Computed values

short-circuited Pt(001)/PbZr0.5Ti0.5O3(001)/Pt(001) capacitor with a tetragonal P4mm film, 17 cation planes thick, ending in PbO, ordered alloy, fcc Pt strained to fit the film, abrupt single-domain model
functional: LDA on r²SCAN+rVV10 geometries
remark: not checked against measurements
internal electric field along the film normal (positive along the polarization): -1.4 MV/cm

a-InGaO (In:Ga = 1:5), Ga atom (bonded to 4 O and 1 H; to 5 O without the defect; 2.09 Å from the defect) at an O vacancy holding one H (charge +1; as H on metal; the missing O was bonded to 3 Ga; nearest metals Ga at 1.8 Å, Ga at 2.2 Å, Ga at 2.3 Å, Ga at 2.8 Å and Ga at 3.4 Å)
functional: r2SCAN
remark: not checked against measurements; a learned potential made the glass; without the cell's charged background, about 0.2 eV higher per unit of positive charge; with the core hole its sign may differ
initial-state Ga 1s core-level binding energy shift relative to the Ga average in the defect-free film: 0.57 eV
initial-state Ga 1s core-level binding energy shift relative to the same atom in the defect-free structure: 0.63 eV

amorphous InGaZnO4 cooled from the melt at 270 K/ps, O atom (bonded to 2 In, 1 Ga and 1 Zn; 3.47 Å from the defect) at an O vacancy holding one H (charge +1; as H on metal; the missing O was bonded to 2 In and 2 Ga; nearest metals Ga at 1.9 Å, In at 2.2 Å, Ga at 2.6 Å, In at 2.8 Å and In at 3.5 Å)
functional: HSE06 on r²SCAN geometries
remark: such values missed their lab check; a learned potential made the glass
¹⁷O quadrupole coupling C_Q (eQV_zz/h): -2.88 MHz

Zn on Ta's site in amorphous TaN, mean over sites
functional: PBEsol on r²SCAN geometries
remark: not checked against measurements; a learned potential made the glass
substitution energy with bulk Zn and bulk Ta as reference states: 2.18 eV

OH-terminated SiO2(101) (α-cristobalite, single silanols, 4.9 OH nm⁻²), etch step (*O)2ZrF2 + HF(g) + H2O(g) → (*O)ZrF3···*OH + H2O(g) (HF adding across the Zr-O back bond, with H2O as the proton's relay; once the site has reacted with 1 HF; Zr in place of the reacting Si atom; the site also has a dative bond to *OH), 1.63 nm² cell
functional: HSE06-D3(BJ)//r²SCAN+rVV10
remark: not checked against measurements
overall reaction energy (isolated reactants to isolated products): -0.64 eV
reaction energy ΔE at the most favourable site found (isolated reactants to isolated products): -0.73 eV

substitutional CH on the S site in freestanding single-layer 1T-HfS2
functional: dielectric-dependent range-separated hybrid r²SCAN
remark: one charge is never the lowest in HSE06 (negative U); such values missed their lab check
donor level (0/1+) above Ev: 1.47 eV
donor ionization energy (0/1+): 1.58 eV
charge-state transition energy E(+1/0) on the absolute vacuum scale: -6.02 eV

adatom of iridium on the (011)-oriented surface of MnP-type IrSi terminated by silicon atoms, ideal cut, lowest-energy termination
functional: RPBE + transition-state theory with r²SCAN vibrations
remark: the same calculation in r2SCAN missed its lab check on pure metals' adatoms; the perfect crystal would probably distort at 0 K; a lower path may exist; the crystal distorts easily, so it may depend on the cell
log10 D of the defect itself, not weighted by its concentration, in cm²/s at 300 °C along [100]: -15.2

Nb (space group Im-3m), self-supporting film (orientation (110), thickness 1.41 nm), 6 atomic layers
functional: PBEsol on rescaled r²SCAN geometries
remark: not checked against measurements
formation energy per atom relative to the parent bulk crystal at 0 K: 0.365 eV/atom
excess energy per unit nominal surface area at 0 K: 2.30 J/m2

Ta2C (space group P-3m1)
functional: r2SCAN
average Bader charge of Ta: 0.97 e
average Bader charge of C: -1.94 e

rhombohedral TiBaO3, H substituting for O (H_O), with the pure elements as reservoirs
functional: rev-vdW-DF2 with HSE06 band edges
remark: not checked against measurements
E_form (EF at midgap): 3.03 eV
energetically most favorable charge state, Fermi level halfway between VBM and CBM: 1 e

Mo atom dissolved interstitially in amorphous SiO2, charge +2, Fermi level at mid-gap, mean over cells' lowest sites
functional: DD-PBE0 on r²SCAN geometries
remark: not checked against measurements; a learned potential made the glass
formation energy with μ_Mo set to the energy of an isolated Mo atom: -1.69 eV

reaction [SbCl2(OH)(H2O)](aq) ⇌ [SbCl2(OH)2]⁻(aq) + H⁺(aq)
functional: r²SCAN-D4/SMD//B3LYP-D4 with no outer waters and a literature proton hydration energy
remark: the same calculation in ωB97M-V/SMD missed its lab check; the method's mean absolute error on like measurements is 4.0 log units
acidity constant pK_a at 25 °C: 1.6

alpha-BeO, H substituting for O (H_O)
functional: r2SCAN
remark: this charge state isn't settled
minimum H–Be interatomic distance in charge state -3: 1.35 Å
displacement of H from the lattice site in charge state -3: 1.45 Å

MoSi2 (space group I4/mmm), vacancy-mediated Sn diffusion, on Si's site, paired with a vacancy of Si, rich limits set by the pure elements or spontaneous vacancies, ignoring other compounds
functional: PBEsol on r²SCAN geometries
remark: the same calculation in r2SCAN missed its lab check; may not be converged with the cell's size; diffusion in real samples may be far faster
Mo-rich activation energy for diffusion via equilibrium vacancies: 2.04 eV
Si-rich activation energy for diffusion via equilibrium vacancies: 2.94 eV

theta-TaN, Zr substituting for Ta (Zr_Ta)
functional: RPBE
remark: a doubtful electronic state; not checked against measurements
defect relaxation volume: 3.1 Å^3
biaxial strain coefficient of the formation energy, (001) plane, tensile strain positive: -111 meV/%
strain coefficient of the formation energy for uniaxial stress along [100], tension positive: -39 meV/%

*Mo(HBr)(NH) → *Mo(NH) + *HBr on β-Mo2N(001) (Mo/N-terminated)
functional: harmonic transition-state theory on RPBE//rev-vdW-DF2
lg(k_fwd/s⁻¹) at 200 °C: 8.1
lg(k_fwd/s⁻¹) at 300 °C: 8.9
lg(k_fwd/s⁻¹) at 400 °C: 9.4

(734) Mo surface (space group Im-3m), unreconstructed, vicinal to (211)
functional: PBEsol
remark: not checked against measurements
E_surf: 3.34 J/m2
expt.: Mo (Im-3m): mean surface energy 1.96 J/m² (solid at melting point)

AlRe2 (space group I4/mmm), vacant Re site (Va_Re)
functional: r2SCAN
remark: not checked against measurements; the path's top is no true saddle, so the barrier is a little low
migration volume along c: 1.4 Å^3
harmonic TST attempt frequency (Vineyard) for hops along c: 88 THz
magnitude of the imaginary frequency at the saddle point along c: 2.0 THz

OH-terminated amorphous HfO2 (6.7 OH nm⁻²), reaction O-H* + Hf(NEtMe)4 → O-Hf(NEtMe)3* + HNEtMe (Hf(NEtMe)4 = tetrakis(ethylmethylamido)hafnium) at a full inhibitor layer of trimethoxy(propyl)silane (bound by Si(nPr)(OMe)3 + H* → SiC5H13O2* + CH4O; 2.5 per nm²), less one molecule per cell,, 1.19 nm² cell
functional: r²SCAN+rVV10
remark: not checked against measurements; one patch of a glass that a learned potential made
ΔE‡ relative to the separated reactants: 0.31 eV
shift of the transition-state energy by the inhibitor, inhibited less uninhibited surface, each at its best site: 2.47 eV
energy of the adsorbed products relative to the separated reactants: -0.76 eV
overall reaction energy, separated reactants to separated products: -0.56 eV

the CsCl-type IrAl(110) / 4 atomic planes of hcp Ru(0001) / CsCl-type IrAl(110) junction, listed from the bottom up, matched at 5:10:5 surface cells, strained by up to 3.2%, close-packed rows parallel
functional: RPBE
remark: the same calculation in r2SCAN missed its lab check; an idealized interface
Wad of the Ru/upper IrAl interface: 3.44 J/m2

w-Al0.67Sc0.33N(0001) capacitor (Mo(110) electrodes, shorted, V = 0), 8 cation planes thick, ordered alloy with zigzag chains of the rarer cation, bcc Mo strained to fit the film, abrupt single-domain model, with 2/3 N added for each outermost cation at its top interface, polarized away from the top interface, planes counted from the interface that the polarization points away from
functional: r²SCAN+rVV10
remark: not checked against measurements; an electrode reconstructed
layer-resolved out-of-plane cation–anion polar shift (cation layer 7): 0.49 Å
layer-resolved out-of-plane cation–anion polar shift (cation layer 8): 0.52 Å

gas-phase dissociation HfCl2(OMe)2 → HfCl2(OMe) + OCH3
functional: B2GP-PLYP-D3(BJ)//ωB97X-D3(BJ)
remark: not checked against measurements
D_0: 5.35 eV

AlN (space group P63mc), indium on an aluminum site at an I2-type (0001) stacking fault, charge 0
functional: r2SCAN
remark: not checked against measurements
segregation energy at the site closest to the fault plane (negative = bound): -0.180 eV
change in fault energy per 1% of sites, estimated for a dilute random solid solution: -2.5 mJ/m²

amorphous In-Ga-Zn-O (In:Ga:Zn = 2:1:1), O atom (of a hydroxyl; neighbours In at 2.17 Å (which has 5 O), In at 2.29 Å (6 O), In at 2.37 Å (6 O); H at 0.986 Å; 0.99 Å from the defect) at interstitial H (charge +1; as a hydroxyl; nearest metals In at 2.5 Å, Ga at 2.7 Å, In at 2.7 Å, In at 2.8 Å and In at 3.1 Å)
functional: r²SCAN ΔSCF
remark: a learned potential made the glass; without the cell's charged background, about 0.2 eV higher per unit of positive charge
ΔBE(O 1s) relative to the O mean in the defect-free film: 1.71 eV

CH4* → CH3* + H* on Ir(111) already carrying 5.8 × 10¹⁴ CH3C/cm², 1.03 nm² cell
functional: harmonic transition-state theory on rev-vdW-DF2
remark: this method missed its lab check on clean surfaces' barriers
lg(k_fwd/s⁻¹) at 200 °C: 2.1
lg(k_fwd/s⁻¹) at 300 °C: 3.6
lg(k_fwd/s⁻¹) at 400 °C: 4.7
log10 kb (s⁻¹ per site, unit coverages) at 300 °C: 6.6
log10 γ (reaction probability per gas-phase collision with the surface, no blocking by the layer, 300 °C): -7.5

hydroxylated α-Al2O3(0001) surface with 15.3 bridging OH groups per nm², C atom (bonded to 3 H and Al) of intact adsorbed AlMe, coverage 0.73 per nm²
functional: PBEsol ΔSCF on r²SCAN+rVV10 geometries
remark: not checked against measurements; at best metastable, as a reacted form is lower; a bond of the surface opens
core-level C 1s binding-energy shift (relative to C bonded to 3 H and Al in gaseous AlMe): -2.63 eV

amorphous In-Zn oxide (In:Zn = 1:3), O atom (bonded to 2 In and 2 Zn; 3.89 Å from the defect) at interstitial H (charge +1; as a hydroxyl; nearest metals Zn at 2.3 Å, Zn at 2.4 Å, Zn at 2.5 Å, Zn at 2.6 Å and Zn at 2.7 Å)
functional: LAK on r²SCAN geometries
remark: such values missed their lab check; a learned potential made the glass
¹⁷O quadrupole coupling C_Q (eQV_zz/h): 2.39 MHz

homogeneous gas reaction in which GaF3 and SiH2Cl2 swap ligands to yield GaHF2 and SiHCl2F
functional: ωB97M-V//ωB97X-D3(BJ)
remark: not checked against measurements
enthalpy of reaction at 298 K: -94.9 kJ/mol
molar Gibbs energy change on reaction at 100 °C and a pressure of 1 bar: -98.6 kJ/mol
molar Gibbs energy change on reaction at 200 °C and a pressure of 1 bar: -99.7 kJ/mol
molar Gibbs energy change on reaction at 300 °C and a pressure of 1 bar: -100.8 kJ/mol
molar Gibbs energy change on reaction at 400 °C and a pressure of 1 bar: -101.9 kJ/mol

a-Si3N4 with 4.3 NH2/nm² and 4.3 NH/nm², reaction [C11H19O2]* + Mo(CO)6 → [C11H19O2]Mo(CO)5* + CO at a full inhibitor layer of 2,2,6,6-tetramethyl-3,5-heptanedione (enol) (bound by Hthd + NH2* → C11H19O2* + NH3; 1.7 per nm²), less one molecule per cell,, 1.16 nm² cell
functional: r²SCAN+rVV10
remark: not checked against measurements; its edge-sharing tetrahedra may be unusually reactive; one patch of a glass that a learned potential made; the reference layer relaxed to a lower form; the slab has a lower form
ΔE‡ relative to the separated reactants: 1.01 eV
transition-state energy relative to the adsorbed state: 1.67 eV
energy of the adsorbed products relative to the separated reactants: 0.42 eV
overall reaction energy, separated reactants to separated products: 0.73 eV

amorphous In-Ga-Zn-O (In:Ga:Zn = 1:3:6), O atom (neighbours Ga at 1.88 Å (which has 4 O), Zn at 1.98 Å (4 O), Zn at 2.10 Å (4 O), In at 2.25 Å (5 O)), defect-free, quenched sample 2, 1 eV broadening, energy scale calibrated to ZnO's measured peak
functional: LAK with a full core hole on r²SCAN geometries
remark: not checked against measurements; a learned potential made the glass
X-ray absorption cross-section σ at O K-edge peak 1 of 3: 1.08 Mb
O K-edge XANES peak height (absolute cross section, 2nd of 3 peaks): 1.13 Mb
O K-edge XANES peak cross-section (peak 3 of 3): 0.44 Mb

Ca (space group Im-3m)
functional: r2SCAN
remark: not checked against measurements; the lattice has imaginary phonons at 295 K in one or more functionals
percentage Ca s character of the projected density of states at the Fermi level: 9 %
Ca p-orbital share of the PDOS at EF: 50 %
PDOS_Ca-d(EF)/ΣPDOS(EF): 41 %

gas-phase dissociation As(tBu) → As + tBu
functional: PBE0-D3(BJ)//ωB97X-D3(BJ)
remark: not checked against measurements
D_0: 2.03 eV